Simulation summary

In-Zn-O in the amorphous phase (In:Zn at. ratio 1:2), Zn atom (bonded to 4 O at 1.92 to 2.07 Å) (the higher in coupling of 2 such), defect-free, quenched sample 4 / HSE06 on r2SCAN geometries (remark: such values missed their lab check; a learned potential made the glass; the sign means little, as η is near 1) / zinc-67 quadrupolar coupling C_Q 22.4 MHz
In-Zn-O in the amorphous phase (In:Zn at. ratio 1:5), Zn atom (bonded to 4 O at 1.96 to 2.05 Å), defect-free, quenched sample 5 / DFT (r2SCAN) (remark: such values missed their lab check; a learned potential made the glass) / zinc-67 quadrupolar coupling C_Q -18.9 MHz / η_Q 0.24
In-Zn-O in the amorphous phase (In:Zn at. ratio 1:3), Zn atom (bonded to 5 O; to 4 O without the defect; 2.19 Å from the defect) at an O vacancy (charge +2; the missing O was bonded to 1 In and 2 Zn; nearest metals Zn at 2.2 Å, In at 2.2 Å, Zn at 2.2 Å, Zn at 2.5 Å and Zn at 2.8 Å) / HSE06 on r2SCAN geometries (remark: such values missed their lab check; a learned potential made the glass) / zinc-67 quadrupolar coupling C_Q 28.1 MHz
amorphous Ga-Zn oxide (Ga:Zn = 2:1), Zn atom (with a share of the trapped electrons; neighbours O at 1.93, 1.97 and 2.16 Å; nearest metal Ga at 2.37 Å; 4.59 Å from the defect) at an O vacancy holding one H (charge -1; as H on metal; the missing O was bonded to 2 Ga and 1 Zn; nearest metals Zn at 1.8 Å, Ga at 1.8 Å, Ga at 2.4 Å, Ga at 3.0 Å and Ga at 3.2 Å) / HSE06 on r2SCAN geometries (remark: such values missed their lab check; a learned potential made the glass; it may ionize in a larger cell; metals trap two of the electrons) / zinc-67 quadrupolar coupling C_Q 14.2 MHz / η_Q 0.69
amorphous phase of In-Ga-Zn-O with 1:3:6 cation stoichiometry, Zn atom (bonded to 4 O; 3.49 Å from the defect) at an O vacancy (charge +2; the missing O was bonded to 2 Ga and 1 Zn; nearest metals Ga at 2.0 Å, Zn at 2.5 Å, Zn at 3.1 Å, Ga at 3.2 Å and Zn at 3.4 Å) / HSE06 on r2SCAN geometries (remark: such values missed their lab check; a learned potential made the glass; includes a lasting rearrangement of the glass) / zinc-67 quadrupolar coupling C_Q 15.2 MHz
amorphous In-Ga-Zn oxide (In:Ga:Zn = 4:2:3), Zn atom (bonded to 4 O; 2.81 Å from the defect) at interstitial H (charge -1; as H on metal; nearest metals Zn at 1.6 Å, In at 2.0 Å, Zn at 2.7 Å, Zn at 2.8 Å and Zn at 3.1 Å) / HSE06 on r2SCAN geometries (remark: such values missed their lab check; a learned potential made the glass; usually not the lowest form at this charge; includes a lasting rearrangement of the glass) / zinc-67 quadrupolar coupling C_Q 34.1 MHz
Ga-Zn-O in the amorphous phase (Ga:Zn at. ratio 1:5), Zn atom (bonded to 5 O; 3.92 Å from the defect) at an O vacancy (charge +2; the missing O was bonded to 4 Zn; nearest metals Zn at 2.1 Å, Zn at 2.4 Å, Zn at 2.6 Å, Zn at 3.0 Å and Ga at 3.2 Å) / LAK on r2SCAN geometries (remark: such values missed their lab check; a learned potential made the glass; includes a lasting rearrangement of the glass) / zinc-67 quadrupolar coupling C_Q -15.4 MHz
amorphous phase of In-Ga-Zn-O with 5:1:3 cation stoichiometry, Zn atom (bonded to 5 O at 2.00 to 2.17 Å), defect-free, quenched sample 5 / HSE06 on r2SCAN geometries (remark: such values missed their lab check; a learned potential made the glass) / zinc-67 quadrupolar coupling C_Q -21.7 MHz
amorphous phase of In-Ga-Zn-O with 3:1:1 cation stoichiometry, Zn atom (bonded to 4 O; 3.32 Å from the defect) at an O vacancy with one H 2.1 Å away (charge -1; as H on metal; the missing O was bonded to 1 In and 3 Zn; the metals nearest to the vacant site are Zn at 1.6 Å, Zn at 1.9 Å, In at 2.0 Å, Zn at 2.7 Å and Zn at 3.3 Å) / HSE06 on r2SCAN geometries (remark: such values missed their lab check; a learned potential made the glass; it may ionize in a larger cell; metals trap two of the electrons, and in HSE06 such forms are almost never as stable as charge +1) / zinc-67 quadrupolar coupling C_Q -13.0 MHz
amorphous phase of In-Ga-Zn-O with 5:1:6 cation stoichiometry, Zn atom (bonded to 4 O; 3.74 Å from the defect) at interstitial H (charge -1; as H on metal; nearest metals Zn at 1.7 Å, In at 1.9 Å, Zn at 2.2 Å, Zn at 3.3 Å and In at 3.5 Å) / LAK on r2SCAN geometries (remark: such values missed their lab check; a learned potential made the glass; usually not the lowest form at this charge) / zinc-67 quadrupolar coupling C_Q -23.4 MHz
amorphous phase of In-Ga-Zn-O with 1:1:2 cation stoichiometry, Zn atom (bonded to 4 O; 3.06 Å from the defect) at interstitial H (charge -1; as H on metal; nearest metals Zn at 1.7 Å, In at 2.0 Å, In at 2.8 Å, Zn at 3.1 Å and Ga at 3.4 Å) / LAK on r2SCAN geometries (remark: such values missed their lab check; a learned potential made the glass; usually not the lowest form at this charge) / zinc-67 quadrupolar coupling C_Q 31.7 MHz
amorphous In-Zn oxide (In:Zn = 2:1), Zn atom (bonded to 4 O; 3.30 Å from the defect) at interstitial H (charge -1; as H on metal; nearest metals Zn at 1.7 Å, In at 1.9 Å, In at 2.7 Å, In at 3.1 Å and In at 3.2 Å) / DFT (r2SCAN) (remark: such values missed their lab check; a learned potential made the glass; usually not the lowest form at this charge; the sign means little, as η is near 1) / zinc-67 quadrupolar coupling C_Q -20.3 MHz / η_Q 0.99
amorphous phase of In-Ga-Zn-O with 2:1:3 cation stoichiometry, Zn atom (bonded to 4 O at 1.89 to 2.03 Å), defect-free, quenched sample 6 / DFT (r2SCAN) (remark: such values missed their lab check; a learned potential made the glass) / zinc-67 quadrupolar coupling C_Q 26.7 MHz / η_Q 0.34
Ga-Zn-O in the amorphous phase (Ga:Zn at. ratio 1:1), Zn atom (bonded to 5 O at 1.99 to 2.16 Å), defect-free, quenched sample 7 / DFT (r2SCAN) (remark: such values missed their lab check; a learned potential made the glass) / zinc-67 quadrupolar coupling C_Q -7.8 MHz / η_Q 0.67
amorphous In-Ga-Zn oxide (In:Ga:Zn = 1:3:2), Zn atom (bonded to 5 O; 3.68 Å from the defect) at an O vacancy holding one H (charge +1; as H on metal; the missing O was bonded to 2 In, 1 Ga and 1 Zn; nearest metals In at 2.0 Å, Zn at 2.1 Å, In at 2.4 Å, Ga at 3.0 Å and Ga at 3.3 Å) / DFT (r2SCAN) (remark: such values missed their lab check; a learned potential made the glass) / zinc-67 quadrupolar coupling C_Q 26.9 MHz / η_Q 0.26
amorphous phase of In-Ga-Zn-O with 2:1:1 cation stoichiometry, Zn atom (bonded to 4 O; 3.88 Å from the defect) at an O vacancy holding one H (charge -1; as H on metal; the missing O was bonded to 1 In, 2 Ga and 1 Zn; nearest metals Ga at 1.6 Å, Ga at 1.6 Å, Zn at 2.1 Å, In at 2.1 Å and In at 3.7 Å) / HSE06 on r2SCAN geometries (remark: such values missed their lab check; a learned potential made the glass; it may ionize in a larger cell; metals trap two of the electrons, and in HSE06 such forms are almost never as stable as charge +1) / zinc-67 quadrupolar coupling C_Q -21.0 MHz
Ga-Zn-O in the amorphous phase (Ga:Zn at. ratio 5:1), Zn atom (bonded to 4 O; to 5 O without the defect; 3.85 Å from the defect) at an O vacancy holding two H (charge +2; as one H on metal and a hydroxyl; the missing O was bonded to 3 Ga; nearest metals Ga at 1.6 Å, Ga at 2.6 Å, Ga at 3.0 Å, Ga at 3.3 Å and Ga at 3.3 Å) / LAK on r2SCAN geometries (remark: such values missed their lab check; a learned potential made the glass) / zinc-67 quadrupolar coupling C_Q -11.7 MHz
amorphous phase of In-Ga-Zn-O with 1:4:1 cation stoichiometry, Zn atom (neighbours O at 1.91, 2.23 and 2.26 Å; H at 1.73 Å; nearest metal Ga at 2.91 Å; 1.73 Å from the defect) at an O vacancy holding two H (charge 0; as two H on metals; the missing O was bonded to 1 In, 1 Ga and 1 Zn; nearest metals Zn at 2.1 Å, Ga at 2.2 Å, In at 2.6 Å, Ga at 2.8 Å and Zn at 3.1 Å) / LAK on r2SCAN geometries (remark: such values missed their lab check; a learned potential made the glass) / zinc-67 quadrupolar coupling C_Q -35.2 MHz / η_Q 0.88
a-InGaZnO4 cooled at a rate of 3 × 10¹² K/s, Zn atom (bonded to 5 O; 2.92 Å from the defect) at an O vacancy with one H 2.1 Å away (charge -1; as H on metal; the missing O was bonded to 2 In, 1 Ga and 1 Zn; the metals nearest to the vacant site are In at 1.3 Å, In at 2.1 Å, Ga at 2.3 Å, Zn at 2.7 Å and Ga at 3.4 Å) / HSE06 on r2SCAN geometries (remark: such values missed their lab check; a learned potential made the glass; metals trap two of the electrons, and in HSE06 such forms are almost never as stable as charge +1) / zinc-67 quadrupolar coupling C_Q -27.3 MHz
amorphous In-Ga-Zn oxide (In:Ga:Zn = 4:1:1), Zn atom (bonded to 4 O at 1.88 to 2.05 Å), defect-free, quenched sample 7 / HSE06 on r2SCAN geometries (remark: such values missed their lab check; a learned potential made the glass) / zinc-67 quadrupolar coupling C_Q 21.9 MHz
amorphous Ga-Zn oxide (Ga:Zn = 1:2), Zn atom (bonded to 4 O; 3.38 Å from the defect) at interstitial H (charge -1; as H on metal; nearest metals Ga at 1.6 Å, Zn at 2.9 Å, Zn at 3.1 Å, Ga at 3.2 Å and Zn at 3.4 Å) / DFT (r2SCAN) (remark: such values missed their lab check; a learned potential made the glass; usually not the lowest form at this charge) / zinc-67 quadrupolar coupling C_Q 12.4 MHz / η_Q 0.33
amorphous In-Zn oxide (In:Zn = 1:1), Zn atom (with a share of the trapped electrons; neighbours O at 1.98 and 1.98 Å; H at 1.67 Å; nearest metal In at 2.57 Å; 1.53 Å from the defect) at an O vacancy with one H 2.0 Å away (charge -1; as H on metal; the missing O was bonded to 3 In and 1 Zn; the metals nearest to the vacant site are Zn at 1.5 Å, In at 2.0 Å, In at 2.3 Å, In at 2.8 Å and In at 3.0 Å) / DFT (r2SCAN) (remark: such values missed their lab check; a learned potential made the glass; it may ionize in a larger cell; metals trap two of the electrons, and in HSE06 such forms are almost never as stable as charge +1) / zinc-67 quadrupolar coupling C_Q -8.6 MHz / η_Q 0.47
amorphous phase of In-Ga-Zn-O with 1:1:4 cation stoichiometry, Zn atom (bonded to 3 O; to 4 O without the defect; 1.73 Å from the defect) at an O vacancy (charge 0; the missing O was bonded to 1 In and 2 Zn; nearest metals Zn at 1.6 Å, Zn at 1.7 Å, In at 1.8 Å, Zn at 2.8 Å and In at 3.0 Å) / HSE06 on r2SCAN geometries (remark: such values missed their lab check; a learned potential made the glass; the sign means little, as η is near 1) / zinc-67 quadrupolar coupling C_Q 9.8 MHz
amorphous phase of In-Ga-Zn-O with 2:3:1 cation stoichiometry, Zn atom (bonded to 4 O at 1.89 to 2.30 Å), defect-free, quenched sample 5 / DFT (r2SCAN) (remark: such values missed their lab check; a learned potential made the glass) / zinc-67 quadrupolar coupling C_Q 32.1 MHz / η_Q 0.61
amorphous phase of In-Ga-Zn-O with 10:1:1 cation stoichiometry, Zn atom (bonded to 4 O; 3.20 Å from the defect) at interstitial H (charge -1; as H on metal; nearest metals Ga at 1.6 Å, In at 2.9 Å, In at 3.1 Å, Zn at 3.2 Å and In at 3.3 Å) / DFT (r2SCAN) (remark: such values missed their lab check; a learned potential made the glass; the structure isn't a minimum in HSE06; usually not the lowest form at this charge) / zinc-67 quadrupolar coupling C_Q 25.4 MHz / η_Q 0.73